DFT results

Task: estimate the r2SCAN+U result for K2Np3O8(SeO3)2 in P-1.
Answer: modulus of the Np atomic spin moment with SO coupling 0.74 μ_B and net spin magnetic moment including spin–orbit interaction 0.93 μB per formula unit

Task: estimate the r2SCAN+rVV10 result for Tl2Cr2USe6 in C2/m.
Answer: modulus of the Cr atomic spin moment with SO coupling 2.98 μ_B, modulus of the U atomic spin moment with SO coupling 1.84 μ_B and net spin magnetic moment including spin–orbit interaction 7.89 μB per formula unit